With HISS, we obtain for CdZn3Be2Te6 in No. 1 a theoretical Eg of 3.05 eV.